First-principles data

- Ge3HfN8Si2 (R3m, no. 160), neutral vacancy on the silicon sublattice (6-fold site), 28 atoms per supercell, pure elements as reference: DFT (PBEsol) (remark: doubtful) formation energy E_f 9.79 eV
- RuTa2 (P4/mmm, no. 123), (101) face, t_film = 12.1 Å: AM05 E_vac − EF 3.67 eV
- LiMgNaSe4Zr (P2/m, no. 10): DFT (PBEsol) electron effective mass 0.38 mₑ
- AuSiY, (001)-oriented film, film thickness ~12 Å, plane indexed on the ordered lattice: hybrid DFT (HSE06) calculated band gap 0.00 eV
- Ag2CdS3SiTe (Cm, no. 8), (010) face, t_film = 15.7 Å: TM calculated band gap 1.38 eV
- In5Nb2 (P4/mbm, no. 127), (100) face, t_film = 15.0 Å: DFT (r2SCAN) average nearest-neighbor distance 2.925 Å, geometric slab thickness excluding atomic radii 14.15 Å, closest atom–atom distance 2.838 Å
- Pd4RhY5 (P4/mmm, no. 123): hybrid DFT (HSE06) calculated band gap 0.00 eV
- AgAs4CuNa10 (P2/m, no. 10): PBEsol+D3 mean atomic volume 21.9 Å^3/atom
- Nb11Ti (P2/m, no. 10): DFT (r2SCAN) D(E) averaged from about 0.4 eV below to about 0.4 eV above EF 1.399 states/eV per atom
- As2BaMg2 (I4/mmm, no. 139), (100) face, t_film = 17.2 Å: HISS+SOC valence band maximum below the vacuum level 4.27 eV
- ordered BaMg0.5Zn1.5Si2 (P-4m2, no. 115), strontium substituting for barium, 1/8 substitution: DFT (PBEsol) substitution energy E_sub 0.02 eV
- In3Ga2PAs4 (Cm), (010) surface, 8.3 Å film: optPBE-vdW EA 4.16 eV
- GaHfPt (P-62c, no. 190), tin substituting for gallium, 1/12 substitution: hybrid DFT (HSE06) substitution energy E_sub 0.48 eV
- ordered Ti3Mo1.5W0.5Rh (I4mm, no. 107): SG4 D(E) averaged from about 0.4 eV below to about 0.4 eV above EF 0.982 states/eV per atom, formation energy referenced to the P4/mmm phases of Ti3Mo2Rh and Ti3W2Rh 0.877 meV per atom
- Mg3O8V2 (R-3m, no. 166), hydrogen substituting for oxygen (3-fold site), 1/32 substitution: hybrid DFT (HSE06) calculated largest energy gap near the Fermi level 3.046 eV, calculated occupied-unoccupied gap 3.046 eV, total magnetization of the cell 1 μ_B, maximum atom-resolved spin moment 0.775 μ_B [lab value: undoped Mg3O8V2 (Cmce): optical gap = 3.85 eV (fundamental absorption boundary, optical absorption)]
- CuIr4La2Si3 (P-4m2, no. 115), neutral vacancy on the silicon sublattice (4-fold site), calculated in a cell of 30 atoms: HSEsol D(E) averaged from about 0.4 eV below to about 0.4 eV above EF 0.326 states/eV per atom
- ordered Rb2AlIn0.5Ga1.5 (Cm, no. 8): DFT (r2SCAN) mean atomic volume 31.5 Å^3/atom
- AuIn2La3Mg3 (P-62m, no. 189): DFT (PBEsol) incompressibility 52 GPa
- Ba3Cu2Mg2Sb4 (P-3m1, no. 164), neutral vacancy on the copper sublattice, calculated in a cell of 44 atoms: hybrid DFT (HSE06) (remark: doubtful: the k-mesh, or the interpolation on it, may be too coarse) calculated largest energy gap near the Fermi level 0.577 eV
- AgCu2Y3 (P4/mmm, no. 123), (110) face, t_film = 9.8 Å: N12 (remark: doubtful: it includes the strain energy of another functional's geometry) E_surf 1.19 J/m2
- BaCaSr4 (P4/mmm, no. 123), (110) face, t_film = 13.3 Å: DFT (r2SCAN) D(E) averaged from about 0.2 eV below to about 0.2 eV above EF 1.384 states/eV per atom
- ordered CsNa0.5Li0.5Te (P-4m2, no. 115), bromine substituting for tellurium, 1/8 substitution: DFT (PBEsol) substitution energy E_sub 0.31 eV
- In2O5Sn (Cmcm, no. 63), germanium substituting for indium, 1/8 substitution: hybrid DFT (HSE06) (remark: doubtful: it includes the strain energy of another functional's geometry) substitution energy E_sub 1.46 eV
- Hf3In4 (P4/mbm, no. 127): DFT-LDA D(E) averaged from about 0.4 eV below to about 0.4 eV above EF 0.692 states/eV per atom
- Au2Sc2Zn3 (C2/m, no. 12): PET-OMAD-S (machine-learned potential) lowest ω_opt(Γ) (< 0 if imaginary) 64.47 1/cm
- In6NPAs4 (C2), neutral As vacancy (site 2 of 4), 36-atom cell: DFT (r2SCAN) mean outward relaxation of the nearest neighbours around the defect -0.308 Å, displacement d_max of the most displaced host atom 0.526 Å
- ordered Mg0.5Cd0.5S0.5Se0.5 (P3m1, no. 156), arsenic substituting for sulfur (site 3 of 3), 1/9 substitution: optB88-vdW (remark: doubtful: it includes the strain energy of another functional's geometry) substitution energy E_sub 3.23 eV
- LaHfGe3 (P63/mmc), neutral Hf vacancy, 30-atom cell, from the pure elements: DFT (PBEsol) formation energy E_f 2.45 eV
- BiO4P (Cmcm, no. 63), (100) face, t_film = 3.5 Å: hybrid DFT (HSE06) valence band maximum below the vacuum level 8.26 eV
- S5SeSn3, 2D sheet: hybrid DFT (HSE06) calculated largest energy gap near the Fermi level 2.267 eV, calculated occupied-unoccupied gap 2.267 eV
- CaFSe2Y (P4/nmm, no. 129), neutral vacancy on the selenium sublattice (next to 1 Y), calculated in a cell of 30 atoms: DFT (PBEsol) D(E) averaged from about 0.4 eV below to about 0.4 eV above EF 0.168 states/eV per atom
- In2S3Te2 (C2/m, no. 12): HSE06+D3 average distance from Te to its 3 nearest neighbors 2.719 Å, average distance from S to its 3 nearest neighbors 2.595 Å